Calculated properties

Crystal; Space group; Case; Method; Remark; Result
OH-terminated m-HfO₂(-111) (terminal OH: 2.3 nm⁻², bridging OH: 2.3 nm⁻²); -; intact adsorbed Ti(OMe)4, coverage = 0.76/nm2; r2SCAN on r2SCAN+rVV10 geometries; a bond of the surface opens; vacuum level (VL) shift due to the adsorbate, referenced to the adsorbate-free surface -1.24 eV
4H-SiC(0001), with one H on each top Si atom, after replacing 12.2 H per nm² by I; -; reaction H(surface) + HI(g) → I(surface) + H2(g), 0.98 nm² cell; rev-vdW-DF2//r2SCAN+rVV10; "r2SCAN+rVV10 missed its lab check on metals; a rebuilt layer, which a real surface needn't reach; on the hexagonally stacked one of this polytype's two terraces"; "mean energy change of the reaction on going from zero to this coverage 0.66 eV; average ΔE of reaction over the coverage range from 9.2 per nm² to the present coverage 2.17 eV"
bare bixbyite In2O3(111); -; F atom (bonded to 3 In of the surface) of reacted ClF3 (split into ClF2 (on In and O) and F (on In)), coverage 0.56 per nm²; HSE06 ΔSCF on r2SCAN+rVV10 geometries; "its lab check passed, but had no case like this; other products may be lower"; F 1s core-level binding energy (CLBE, from the surface's pre-adsorption vacuum level, aligned to one measured peak) 689.55 eV
amorphous InGaZnO4 of low density (5.53 g/cm³); -; "O atom (bonded to 1 Ga and 2 Zn; 3.78 Å from the defect) at two interstitial H from a split H2 (charge 0; as one H on metal and a hydroxyl; the metals nearest to either H are Zn at 1.6 Å, Ga at 2.4 Å, Zn at 2.5 Å, Ga at 2.6 Å and Zn at 2.7 Å)"; LAK on r2SCAN geometries; "such values missed their lab check; a learned potential made the glass"; oxygen-17 quadrupolar coupling C_Q -3.55 MHz
Fe at the Mo Σ3 (112) symmetric tilt GB with [1-10] tilt axis (bcc); -; solute concentration at the boundary of 1 atom/0.73 nm²; PBEsol; only its sign in r2SCAN was checked against measurements; Rice-Wang change in work of separation per solute atom, solute at its most stable site on either fracture surface (negative if embrittling) -0.32 eV
CH₃NCCH₂* → CH₂CNCH₂* + H*, Al/Cu-terminated η2-CuAl(001), axes b < c < a; -; -; r2SCAN+rVV10//rev-vdW-DF2; "the same calculation in rev-vdW-DF2 missed its lab check; the barrier may be too low, as DFT didn't follow the whole path"; "Ea from the adsorbed reactant 1.61 eV; transition-state energy referenced to the vapour-phase reactant -1.27 eV"
thermal ALD of Mo2N on Mo/N-terminated β-Mo2N(001) from Mo(C6H6)2, then (CH3)3CNH2; -; doses: 10 Pa for 2 s then 100 Pa for 10 s, with 5 s purges; a mean-field microkinetic model on RPBE//rev-vdW-DF2 (worse than guessing on published processes); "this model missed its lab check; the model lacks some of a nitride's states, so a lack of growth may be false; the model has no sink for the precursor's carbon, so any that stays limits growth; no growth of Mo2N; that may be false, as this functional puts deposition too far uphill"; "net Mo growth per cycle at 100 °C 0.00 atoms/nm²; net N growth per cycle at 100 °C 0.00 atoms/nm²; net Mo growth per cycle at 200 °C 0.00 atoms/nm²; net N growth per cycle at 200 °C 0.00 atoms/nm²; net Mo growth per cycle at 300 °C 0.00 atoms/nm²; net N growth per cycle at 300 °C 0.00 atoms/nm²"
ordered In0.25Al0.75P; P-43m; Er at the In position, atomically ordered alloy, growth limit most favourable to defect formation, erbium and indium chemical potentials of -2.9 and 0 eV, respectively, measured from the elements; r2SCAN with HSE06 band edges; "the guest's 4f shell is frozen; not checked against measurements"; "defect formation energy at the valence band maximum (q = 0) 2.00 eV; defect formation energy E^f for a mid-gap Fermi level 2.00 eV"
gas-phase abstraction Cu(P(CH3)3)Cp + Cl → Cu(P(CH2)(CH3)2)Cp + HCl; -; -; transition-state theory with Eckart tunneling on PBE0-D3(BJ)//ωB97X-D3(BJ); "not checked against measurements; overstated, as the saddle lies below the reactants; the pair may be trapped as a complex"; "base-10 logarithm of the limiting high-pressure rate constant k∞ in cm³ molecule⁻¹ s⁻¹ at 100 °C -9.4; base-10 logarithm of the limiting high-pressure rate constant k∞ in cm³ molecule⁻¹ s⁻¹ at 200 °C -9.3; base-10 logarithm of the limiting high-pressure rate constant k∞ in cm³ molecule⁻¹ s⁻¹ at 300 °C -9.3; base-10 logarithm of the limiting high-pressure rate constant k∞ in cm³ molecule⁻¹ s⁻¹ at 400 °C -9.3"
surface reaction P(CH₃)₂* → PCH₃* + CH₃* on θ-phase CuAl₂(101) (Al/Cu termination); -; -; rev-vdW-DF2; "this method missed its lab check; the surface itself rearranges"; Ea from the adsorbed reactant 1.52 eV
non-crystalline In-Ga oxide of metal composition In:Ga = 1:1; -; "Ga atom (bonded to 4 O; 3.22 Å from the defect) at an O vacancy holding one H (charge -1; as H on metal; the missing O was bonded to 1 In and 2 Ga; nearest metals Ga at 1.6 Å, Ga at 1.6 Å, In at 2.3 Å, In at 3.4 Å and Ga at 3.6 Å)"; r2SCAN; "not checked against measurements; a learned potential made the glass; metals trap two of the electrons, and in HSE06 such forms are almost never as stable as charge +1; without the cell's charged background, about 0.2 eV higher per unit of positive charge; with the core hole its sign may differ"; "initial-state chemical shift of the Ga 1s binding energy from its mean in the defect-free film -0.05 eV; initial-state Ga 1s core-level shift (CLS) from the same atom's binding energy in the pristine structure -0.11 eV"
6-atom Sn cluster on β-Si₃N₄(10-10) with 4.5 NH₂ and 4.5 NH per nm²; -; most stable configuration found, no reaction with the surface; rev-vdW-DF2; "the same calculation in r2SCAN+rVV10 missed its lab check; may include a change of the surface itself"; "island binding energy per atom with respect to well-separated adatoms (> 0 if bound) 1.49 eV; dissociation energy for loss of one atom as an isolated adatom 1.87 eV"